Formula & System & Method & Mean Born charge of magnesium [e] & Mean Born charge of zirconium [e] & Mean Born charge of molybdenum [e] & Mean Born charge of oxygen [e] \\
\hline
polar orthorhombic (Pca21) ZrO2 with Mg on 6.25% of the cation sites and Mo on 6.25% of the cation sites & stress-free, one quasi-random Zr28Mg2Mo2O64 cell & r2SCAN+rVV10 & 2.38 & 5.40 & 6.35 & -2.63 \\